Calculated properties

We ran r²SCAN+rVV10 on Cs2BeGeTe4 in Fddd and found that its mean energy of the filled tellurium 5s states measured from the valence band edge is -10.23 eV, its electron occupation of the 5p subshell per tellurium atom is 4.5 and its mean energy of the filled tellurium 5p states measured from the valence band edge is -1.67 eV.

We ran r²SCAN+U+rVV10 on MnTlKCl$_{4}$ in P2$_{1}$/m, No. 11 and found that its mean energy of the filled manganese 3d states measured from the valence band edge is -2.40 eV, its electron occupation of the 3p subshell per chlorine atom is 5.6 and its mean energy of the filled chlorine 3p states measured from the valence band edge is -1.84 eV.

When Sr2PaScBi4 in P2/m is calculated with r²SCAN+rVV10, the mean energy of the filled bismuth 6s states measured from the valence band edge is -10.23 eV, the electron occupation of the 6p subshell per bismuth atom is 4.1 and the mean energy of the filled bismuth 6p states measured from the valence band edge is -1.69 eV.

When TiAgKBr$_{6}$ in P$\bar{3}$1c, No. 163 is calculated with r²SCAN+rVV10, the mean energy of the filled bromine 4p states measured from the valence band edge is -2.27 eV.

When VSn$_{2}$CsBr$_{8}$ in P$\bar{1}$, No. 2 is calculated with r²SCAN+U+rVV10, the mean energy of the filled vanadium 3d states measured from the valence band edge is -1.95 eV, the electron occupation of the 4p subshell per bromine atom is 5.4 and the mean energy of the filled bromine 4p states measured from the valence band edge is -2.24 eV.

We ran r²SCAN+rVV10 on MgIn2Te4 in R-3m and found that its mean energy of the filled tellurium 5p states measured from the valence band edge is -2.26 eV.

We ran r²SCAN+rVV10 on Ga$_{2}$TeSe$_{2}$ in Cc, No. 9 and found that its mean energy of the filled tellurium 5p states measured from the valence band edge is -2.38 eV, its electron occupation of the 4p subshell per selenium atom is 4.4 and its mean energy of the filled selenium 4p states measured from the valence band edge is -3.78 eV.

When CuIn2S4 in Imma is calculated with r2SCAN, the mean energy of the filled sulfur 3p states measured from the valence band edge is -2.71 eV.

We ran r²SCAN+rVV10 on TlAg2RuCl8 in P2/m and found that its mean energy of the filled ruthenium 4d states measured from the valence band edge is -2.90 eV, its electron occupation of the 3p subshell per chlorine atom is 5.4 and its mean energy of the filled chlorine 3p states measured from the valence band edge is -3.67 eV.

When CsSbS6 in P21/c is calculated with r²SCAN+rVV10, the mean energy of the filled sulfur 3p states measured from the valence band edge is -3.16 eV.

We ran r²SCAN+rVV10 on Cs2AgScBr6 in Fm-3m and found that its mean energy of the filled bromine 4p states measured from the valence band edge is -1.75 eV.

When NpS$_{2}$Br$_{2}$ in C2/m, No. 12 is calculated with r²SCAN+rVV10, the mean energy of the filled bromine 4p states measured from the valence band edge is -2.39 eV.

We ran r²SCAN+rVV10 on GdRbTe$_{4}$ in P4/nbm, No. 125 and found that its mean energy of the filled tellurium 5s states measured from the valence band edge is -11.34 eV, its electron occupation of the 5p subshell per tellurium atom is 4.4 and its mean energy of the filled tellurium 5p states measured from the valence band edge is -2.87 eV.

When UKRbCl$_{6}$ in P$\bar{3}$1c, No. 163 is calculated with r²SCAN+U, the mean energy of the filled uranium 5f states measured from the valence band edge is -0.77 eV, the electron occupation of the 3p subshell per chlorine atom is 5.5 and the mean energy of the filled chlorine 3p states measured from the valence band edge is -2.32 eV.

When SnRbICl$_{2}$ in P2$_{1}$/m, No. 11 is calculated with r²SCAN+rVV10, the mean energy of the filled iodine 5p states measured from the valence band edge is -1.52 eV, the electron occupation of the 3p subshell per chlorine atom is 5.5 and the mean energy of the filled chlorine 3p states measured from the valence band edge is -2.70 eV.

We ran r²SCAN+rVV10 on Pu$_{3}$Rb$_{4}$SbTe$_{8}$ in R$\bar{3}$m, No. 166 and found that its mean energy of the filled antimony 5s states measured from the valence band edge is -8.41 eV, its electron occupation of the 5p subshell per antimony atom is 2.5, its electron occupation of the 5s subshell per tellurium atom is 1.7, its mean energy of the filled tellurium 5s states measured from the valence band edge is -10.27 eV, its electron occupation of the 5p subshell per tellurium atom is 4.6 and its mean energy of the filled tellurium 5p states measured from the valence band edge is -1.79 eV.

When InGdBa$_{3}$S$_{6}$ in R$\bar{3}$c, No. 167 is calculated with r²SCAN+rVV10, the mean energy of the filled indium 5s states measured from the valence band edge is -5.96 eV, the electron occupation of the 5p subshell per indium atom is 1.7, the electron occupation of the 3p subshell per sulfur atom is 5.1 and the mean energy of the filled sulfur 3p states measured from the valence band edge is -1.38 eV.

When InAg$_{2}$AsS$_{4}$ in P1, No. 1 is calculated with r2SCAN, the mean energy of the filled arsenic 4s states measured from the valence band edge is -10.81 eV, the electron occupation of the 4p subshell per arsenic atom is 2.7, the electron occupation of the 3p subshell per sulfur atom is 4.7 and the mean energy of the filled sulfur 3p states measured from the valence band edge is -3.41 eV.

We ran r²SCAN+rVV10 on LaRb$_{2}$CsBr$_{6}$ in P2$_{1}$/c, No. 14 and found that its mean energy of the filled lanthanum 4f states measured from the valence band edge is -0.46 eV, its electron occupation of the 4p subshell per bromine atom is 5.6 and its mean energy of the filled bromine 4p states measured from the valence band edge is -0.76 eV.

When NaCsGe$_{2}$Cl$_{6}$ in C2/c, No. 15 is calculated with r²SCAN+rVV10, the mean energy of the filled chlorine 3p states measured from the valence band edge is -2.21 eV.

We ran r²SCAN+rVV10 on CdPbCsCl$_{5}$ in C2/c, No. 15 and found that its mean energy of the filled cadmium 4d states measured from the valence band edge is -7.39 eV, its electron occupation of the 3p subshell per chlorine atom is 5.6 and its mean energy of the filled chlorine 3p states measured from the valence band edge is -1.91 eV.

When SrYAuTeSe2 in Cmcm is calculated with r²SCAN+rVV10, the mean energy of the filled tellurium 5p states measured from the valence band edge is -2.81 eV, the electron occupation of the 4p subshell per selenium atom is 4.9 and the mean energy of the filled selenium 4p states measured from the valence band edge is -2.97 eV.

When KCrP2Se4S3 in C2 is calculated with r²SCAN+rVV10, the mean energy of the filled selenium 4p states measured from the valence band edge is -2.12 eV, the electron occupation of the 3p subshell per sulfur atom is 4.5 and the mean energy of the filled sulfur 3p states measured from the valence band edge is -3.00 eV.

We ran r²SCAN+rVV10 on Sb$_{2}$SeSI$_{2}$ in Pm, No. 6 and found that its mean energy of the filled sulfur 3p states measured from the valence band edge is -2.88 eV, its electron occupation of the 5p subshell per iodine atom is 5.3 and its mean energy of the filled iodine 5p states measured from the valence band edge is -1.89 eV.